First-principles data

Task: estimate the ωB97X-D3(BJ) result for gaseous RhH3⁺ (doublet, rearranged, cation of: rhodium trihydride).
Answer: harmonic wave number ν̃ of vibration 1 of 6 in order of increasing energy 200 cm-1, harmonic wave number ν̃ of vibration 2 of 6 in order of increasing energy 788 cm-1, harmonic wave number ν̃ of vibration 3 of 6 in order of increasing energy 1087 cm-1, harmonic wave number ν̃ of vibration 4 of 6 in order of increasing energy 1756 cm-1, harmonic wave number ν̃ of vibration 5 of 6 in order of increasing energy 2323 cm-1 and harmonic wave number ν̃ of vibration 6 of 6 in order of increasing energy 3050 cm-1

Q: What does rev-vdW-DF2 give for the band of the symmetric C-H stretch of CH3 bonded to N (2 modes per cell) at the reacting site after the step SiMe3(NMe2) → SiMe3* + NMe2* on clean p(2×2)-reconstructed Si(100) surface with asymmetric dimers (lateral cell size 1.2 nm²) (remark: the product may have lower forms)?
A: The intensity-weighted mean harmonic frequency is 2857 cm-1.